First-principles data

[HSE06] TiGeTe₄, 2D sheet: computed largest spacing between adjacent energy levels near the Fermi level = 1.065 eV, computed gap between the highest occupied and lowest unoccupied levels = 1.065 eV